Simulation summary

HSE run on C10H5F4MnO2 (P-1, #2) finished: calculated minimum direct band gap = 4.76 eV, calculated band gap with SOC = 4.76 eV
r²SCAN run on Na4Pu3WN8 (C2/m, #12) finished: N(E_F) including spin-orbit coupling = 0.15 per eV per atom
r2SCAN+U run on SrBi2FeO6 (R3) finished: G-modulus = 29.2 GPa, modulus of elasticity in tension = 80.8 GPa, Poisson's ratio = 0.38, density = 7.45 g cm⁻³, bulk modulus (K) = 109 GPa, universal anisotropy index (5G_V/G_R + K_V/K_R − 6) = 1.2
HSE run on RaSrMgP2 (Cmc21) finished: calculated E_g = 1.59 eV
r²SCAN run on ScPdZn11 (C2/m, #12) finished: electric field gradient V_zz at Sc = -0.71 ×10²¹ V/m², (V_xx − V_yy)/V_zz at the Sc site = 0.07, magnitude of e²qQ/h at the Sc site = 3.76 MHz, highest-frequency Sc NQR line = 0.805 MHz, electric field gradient V_zz at Pd = -1.06 ×10²¹ V/m², (V_xx − V_yy)/V_zz at the Pd site = 0.03
r²SCAN run on LuAu4 (I4/m) finished: lightness (L*) = 82, a* (CIELAB colour) = 0.00, CIE b* = 4, C* value in CIELAB color space = 4
r²SCAN run on TiAu4Zn (C2/m, #12) finished: distance between the nearest gold and zinc atoms = 2.70 Å, distance between the nearest titanium and gold atoms = 2.78 Å
r²SCAN run on Y6Ni2Pd (Immm) finished: unscreened Drude plasma energy = 1.61 eV, lowest principal unscreened plasma frequency = 1.35 eV, position of the lowest plasmon resonance = 12.31 eV, localized surface plasmon resonance quality factor −ε_1/ε_2 at 633 nm = 0.15, solar-weighted absorptance of an optically thick sample = 43 %, visible light transmittance of a 10 nm film = 26 %
r²SCAN run on Sc10Ge3Sb3 (P-62m, #189) finished: Drude plasma energy ħΩ_p = 2.07 eV, rms Fermi velocity ⟨v_F²⟩^(1/2) = 2.21 ×10⁵ m/s, ρ_0λ product = 27.0 ×10⁻¹⁶ Ω m², lowest free-carrier plasma energy = 2.03 eV, maximum plasma energy ħω_p = 2.09 eV, resistivity scaling figure of merit ρλ for the best axis = 26.6 ×10⁻¹⁶ Ω m²
r2SCAN shifted to the HSE06 gap run on potassium tetrahydridozincate (Pnma, #62) finished: zero-frequency electronic refractive index = 1.70, high-frequency dielectric constant = 2.88, index of refraction at 589 nm = 1.74, double refraction at long wavelengths = 0.002, Δn at 589 nm = 0.004, constringence = 25
r2SCAN+U+rVV10 run on C3H7MnNO7 (P212121, #19) finished: average spin moment per Mn atom including induced moments = 5 μB
r²SCAN run on ZrRhAu (I4mm, #107) finished: enthalpy of formation = -0.72 eV/atom
r²SCAN run on NbVNi6 (Pmm2, #25) finished: imaginary part of the dielectric constant due to interband transitions at 0.5 eV = 40, imaginary part of the dielectric constant due to interband transitions at 0.75 eV = 42, imaginary part of the dielectric constant due to interband transitions at 1 eV = 44, imaginary part of the dielectric constant due to interband transitions at 1.25 eV = 44, imaginary part of the dielectric constant due to interband transitions at 1.5 eV = 40, imaginary part of the dielectric constant due to interband transitions at 2 eV = 40
r²SCAN run on Zr2ON2 (P1, #1) finished: average volume per atom = 13.1 Å^3/atom
r2SCAN+rVV10 run on Rb2RhBr2Cl4 (I4/mmm, #139) finished: lightness (L*) = 47, a* (CIELAB colour) = 0.00, CIE b* = -14, C* value in CIELAB color space = 14
r2SCAN+SOC run on Ca2HfSnO6 (P21/c, #14) finished: SOC-induced valence-band spin splitting = 0.00 meV, linear-in-k valence-band spin-splitting parameter = 0.00 eV Å, CB spin splitting = 0.00 meV, SOC-induced spin-splitting parameter α (conduction band) = 0.00 eV Å